| formula | system | method | remark | binding energy (positive if bound) relative to interstitial H 4.9 Å into the GaN (Fermi level at the VBM of GaN) [eV] | binding energy (positive if bound) relative to interstitial H 4.9 Å into the GaN (Fermi level at mid-gap of GaN) [eV] | binding energy (positive if bound) relative to interstitial H 4.9 Å into the GaN (Fermi level at the CBM of GaN) [eV] |
|---|---|---|---|---|---|---|
| Zn on Ga's site with added H near the interface of Si3N4 on the polar faces of GaN | 3.5 Å into the GaN from interface 1, the Ga face, (0001), of GaN against Si3N4 | r²SCAN | one site in one model; its depth differs with its charge; not checked against measurements | 1.61 | 1.61 | 1.61 |